{"compound": "AgRu", "space_group": "P-6m2", "system": "(11-20) facet, 6.7 Å thick film", "method": "r2SCAN", "vacuum work function [eV]": 4.32}
{"compound": "WMoO6", "space_group": "P4cc", "system": "Nb_{W}, on 1 of 4 sublattice sites", "method": "PBEsol", "length of lattice vector a [Å]": 5.323, "c-axis length [Å]": 7.953, "average bond length at the dopant site (5 nearest neighbors) [Å]": 1.926, "volume change per atom [%]": 4.558}
{"compound": "rhombohedral antimony triselenide", "space_group": "R-3m", "system": "free-standing 2D crystal, 2 monolayers", "method": "PBE+D3(BJ)", "energy of cleavage [J/m2]": 0.42}
{"compound": "2H-gallium(II) sulfide", "system": "free-standing 2D crystal, 2 monolayers", "method": "PBE+D3(BJ)", "average nearest-neighbor distance [Å]": 2.342, "thickness t measured between outermost atomic centres [Å]": 12.37, "average spacing between adjacent layers [Å]": 7.731}
{"compound": "Zr6CN5", "space_group": "Cmmm", "method": "PBE", "density of electronic states g(E) within roughly 0.4 eV on either side of the Fermi level [states/eV per atom]": 0.285}
{"compound": "Fe2NiAl3", "space_group": "P-3m1", "method": "r2SCAN", "remark": "doubtful", "density of electronic states g(E) within roughly 0.4 eV on either side of the Fermi level [states/eV per atom]": 0.406}
{"compound": "TiGeN2O", "space_group": "Cc", "method": "AM05", "remark": "doubtful: it includes the strain energy of another functional's geometry", "E_mix (ref. Ti2N2O and Ge2N2O, both Cmc21) [meV/atom]": 29.62}
{"compound": "W3MoS6O2", "space_group": "Cm", "method": "LDA", "conduction-band effective mass [m_e]": 0.89}
{"compound": "Mo2TeS3", "space_group": "Cm", "system": "free-standing 2D crystal, 2 monolayers", "method": "r²SCAN+rVV10", "remark": "doubtful", "IP [eV]": 4.25}
{"compound": "alpha-quartz GeO2", "space_group": "P3221", "system": "(0001) surface, 7.7 Å film", "method": "HSE06@PBE", "computed E_gap [eV]": 4.22, "observed": "bulk GeO2 (hexagonal, quartz type, P3121): band gap 6.6 eV"}
{"compound": "Pb3HfZrTiO9", "space_group": "P3m1", "method": "SevenNet-0 (machine-learned potential)", "cell volume per atom [Å³ per atom]": 14.2}
{"compound": "ZrN", "space_group": "P63/mmc", "system": "(10-10) surface, 11.1 Å film", "method": "PBE", "density of electronic states g(E) within roughly 0.2 eV on either side of the Fermi level [states/eV per atom]": 0.400}
{"compound": "TaMoSe2Te2", "space_group": "P-6m2", "method": "vdW-DF-C09", "remark": "doubtful", "density of electronic states g(E) within roughly 0.4 eV on either side of the Fermi level [states/eV per atom]": 0.523}
{"compound": "SnSi3", "space_group": "R3", "system": "As substituting for Sn (site 3 of 3), 1 in 6", "method": "r²SCAN+rVV10", "remark": "doubtful: it includes the strain energy of another functional's geometry", "ΔE_sub [eV]": 0.20}
{"compound": "Ni2InSb", "space_group": "Pmn21", "system": "(100) facet, 7.6 Å thick film", "method": "r2SCAN", "remark": "doubtful: it includes the strain energy of another functional's geometry", "surface energy per unit area [J/m2]": 1.12}
{"compound": "Ta2NbAl9", "space_group": "C2/m", "system": "(100) surface, 20.4 Å film", "method": "LDA", "surface energy per unit area [J/m2]": 1.91}